Simulation summary

formula  space group  method  remark  total magnetic moment per atom [μB per atom]
Ta<sub>3</sub>FeH<sub>8</sub>  Pm-3m  r2SCAN meta-GGA  -  0.14
Sc<sub>2</sub>NiRh  Fm-3m  r2SCAN meta-GGA  -  0.00
Hf2Zr2Zn3  I4/mmm  r2SCAN meta-GGA  -  0.00
Ta<sub>3</sub>Co<sub>2</sub>SiB<sub>2</sub>  Cmcm  DFT (PBE)  -  0.00
ZrH  P42/m  r2SCAN meta-GGA  -  0.00
LuCd<sub>2</sub>TaO<sub>6</sub>  R3  r2SCANh  -  0.00
CoOs<sub>3</sub>Al<sub>5</sub>  Cmcm  r2SCAN meta-GGA  -  0.00
rhodium monoxide (RhO)  P4<sub>2</sub>/mmc  r2SCAN meta-GGA  the magnetic order is undecided  0.08
Cs<sub>2</sub>CoAs<sub>2</sub>  Amm2  r2SCAN+rVV10  -  0.00
RbY<sub>4</sub>Se<sub>4</sub>  I4/mmm  r2SCAN meta-GGA  -  0.08
WNiB  Pnma  r2SCAN meta-GGA  -  0.00
germane (GeH<sub>4</sub>)  P-43m  r2SCAN+D4  -  0.00